Simulation summary

Li2MgNiO4 (space group P2/c) by r²SCAN → net spin moment 0.0 Bohr magnetons per atom
monoclinic InGeSiP (space group Cc) by DD-RSH-CAM with spin-orbit coupling → theoretical DD-RSH-CAM direct–fundamental gap difference E$_{g}$,dir − E$_{g}$ 0.00 eV
monoclinic Bi$_{2}$PTe$_{3}$IBr$_{2}$ (space group Cm), (021) surface plane by r2SCAN+rVV10 → surface energy 0.4 J m-2
orthorhombic TaCu$_{3}$Te$_{2}$Se$_{2}$ (space group Cmm2) by HSE → net spin moment 0.0 Bohr magnetons per atom
TiOS (space group P213) by HSE → theoretical min. direct gap 2.86 eV
tetragonal Be$_{3}$GeP$_{2}$Te$_{2}$ (space group P$\bar{4}$m2) by r2SCAN+rVV10 → shear elastic modulus 55 GPa, Young's modulus (Y) 132 GPa
orthorhombic NaK$_{2}$TeSe$_{2}$Cl (space group Amm2) by DD-RSH-CAM with spin-orbit coupling → theoretical electronic band gap 2.4 eV
orthorhombic ZnGeP$_{2}$ (space group Pna2$_{1}$) by HSE → theoretical min. direct gap 1.98 eV, density ρ 4.12 g/cm³, energy relative to competing phases 9 meV/atom; vs observed: ZnGeP2 (chalcopyrite, I-42d): density = 4.17 g/cm³; ZnGeP2 (phase not stated): smallest direct gap = 2.46 eV (120 K, thermoreflectance)
hexagonal NbKTe$_{2}$ (space group P$\bar{6}$m2) by r2SCAN+rVV10 → B$_{0}$ 49 GPa
tetragonal Mg$_{5}$O$_{6}$ (space group I4/mmm) by r²SCAN → density ρ 3.40 g/cm³, energy relative to competing phases 204 meV/atom, E$_{coh}$ 4.83 eV/atom
orthorhombic SrCsI$_{3}$ (space group Cmcm) by r²SCAN → shear elastic modulus 6 GPa, Young's modulus (Y) 16 GPa
triclinic OsCuF$_{6}$ (space group P$\bar{1}$) by r2SCAN+U (remark: the magnetic order is undecided) → net spin moment 0.0 Bohr magnetons per atom
monoclinic LiMgCrP$_{2}$O$_{8}$ (space group Cm), temperature: 300 by r2SCAN+U → four-phonon contribution to the total scattering rate of heat-carrying phonons at 300 K (BTE, r2SCAN+U) 6.1 %, phonon mean free path at 50% cumulative lattice thermal conductivity at 300 K (BTE, r2SCAN+U) 38.1 nm
orthorhombic WTiO$_{4}$ (space group Cmmm), (112) surface plane by r2SCAN+rVV10 → surface energy 1.6 J m-2
orthorhombic SnCu$_{5}$Th (space group Pnma), (110) surface plane by r2SCAN+rVV10 → workfunction 3.9 eV
tetragonal ZnSb$_{2}$ (space group P4$_{3}$2$_{1}$2) by HSE → theoretical min. direct gap 0.75 eV
hexagonal barium nickel trioxide (space group P6$_3$cm, no. 185), temperature: 300 by Boltzmann equation in r2SCAN+U → κ$_{l}$,avg (300 K, phonon BTE, r2SCAN+U) 14.95 W/mK, r2SCAN+U phonon thermal conductivity at 300 K in the direction of poorest heat conduction 2.66 W/mK, ratio of the largest to the smallest principal lattice thermal conductivity at 300 K in r2SCAN with a Hubbard U correction 14.8, mean fractional phonon linewidth ⟨Γ/ω⟩ at T = 300 K from r²SCAN+U 1.4 %, relative contribution of phonon coherences to the lattice thermal conductivity at 300 K (BTE, r2SCAN+U) 4.75 %
tetragonal LaSrSe$_{2}$ (space group P4/mmm) by r²SCAN → shear elastic modulus 35 GPa, Young's modulus (Y) 87 GPa
cristobalite-like BPO$_{4}$, temperature: 300, mass of: P, mass: 74.9 by Boltzmann equation in the hybrid HSE06, with P's mass set to 74.9 → relative coherence contribution to the lattice thermal conductivity at 300 K (BTE, HSE06, mass of one element modified) 0.27 %, HSE06-BTE ratio of four-phonon to total scattering for heat-conducting modes at T = 300 K, with the mass of one atomic species altered 12.6 %, Λ$_{50}$% of κ$_{L}$ accumulation (300 K, BTE, HSE06, one element's mass changed) 53.5 nm, κ$_{lat}$(300 K) along the a axis from the BTE with HSE06 force constants and mass substitution on one element 53.21 W/mK, lattice thermal conductivity along the b axis at 300 K from the Boltzmann transport equation in HSE06 with the atomic mass of one element changed 53.21 W/mK, lattice thermal conductivity along the c axis at 300 K (BTE, HSE06) with the atomic mass of one element altered 39.03 W/mK
rhombohedral Zr$_{5}$C$_{4}$N (space group R$\bar{3}$m) by r2SCAN with the coupling to phonons → γ (r2SCAN, with SOC correction if any) 5.64 mJ/(mol K²)
Tl2LuSc5Te10 (space group Pm), (001) surface by r²SCAN → surface energy 0.3 J m-2
orthorhombic V$_{2}$TiO$_{7}$ (space group Pbca) by r2SCAN+U → volume 16 Å³/atom
monoclinic KTe$_{2}$ (space group C2/c) by r²SCAN → visible light transmittance of a film 10 nm thick 54 %, quasi-static Q$_{LSPR}$ (−ε$_{1}$/ε$_{2}$) at 633 nm 1.81, reflectance at 633 nm 60 %, polarization contrast in reflectance at 633 nm 73 points
tetragonal Al$_{2}$Pt$_{2}$Ca (space group I4/mmm) by r²SCAN → volume 19 Å³/atom
monoclinic Al$_{2}$Mn$_{3}$Si$_{4}$ (space group C2) by r²SCAN (remark: the magnetic order is undecided) → largest atom-resolved magnetic moment 1.23 μ_B, magnetic polarization J 0.10 T, absolute spin polarisation at the Fermi level 63 %
orthorhombic Mg$_{6}$Li$_{8}$Rb$_{5}$H$_{8}$F$_{17}$ (space group Amm2) by r2SCAN+rVV10 → B$_{0}$ 63 GPa
rhombohedral Zn$_{2}$CuLuTe$_{4}$ (space group R3m), carriers: electrons by HSE → minimum eigenvalue of the electron effective mass tensor at the HSE06 level 0.33 m₀, maximum eigenvalue of the electron effective mass tensor at the HSE06 level 2.37 m₀, n-type DOS effective mass m$_{d}$* at the HSE06 level 1.60 m₀, assured HSE06 electron DOS effective mass 1.60 m₀, electron Fermi-surface complexity factor calculated with the HSE06 hybrid functional 6.4, assured N$_{v}$*K* for electrons (HSE06) 6.4
orthorhombic Al$_{2}$Si$_{2}$O$_{7}$ (space group Pmn2$_{1}$) by HSE → volume 15 Å³/atom
trigonal Sn$_{4}$Ba$_{2}$Te$_{5}$S (space group P$\bar{3}$m1) by r2SCAN+rVV10 → formation energy -0.9 eV/atom
RbSr2I5 (space group Cmcm), temperature: 300 by Boltzmann equation in PET-MAD, on a structure that the potential relaxed and DFT didn't → relative coherence contribution to the lattice thermal conductivity at 300 K (BTE, machine-learned potential) 19.00 %, four-phonon scattering rate normalized to the total rate for heat-carrying phonons at 300 K (BTE with MLP force constants) 17.7 %, phonon mean free path at 50% cumulative lattice thermal conductivity at 300 K (BTE, machine-learning potential) 7.9 nm, a-axis lattice thermal conductivity at 300 K (BTE, machine-learned potential) 0.74 W/mK, κ$_{L}$ along b at 300 K (BTE, MLIP) 0.21 W/mK, lattice contribution to the c-axis thermal conductivity at 300 K from Boltzmann transport theory with a machine learning potential (MLP) 0.37 W/mK
Ba8Hf3Zr5O24 (space group R-3m) by HSEsol → net spin moment 0.0 Bohr magnetons per atom
triclinic Ga$_{9}$As$_{8}$N (space group P1) by r2SCAN+rVV10 → B$_{0}$ 81 GPa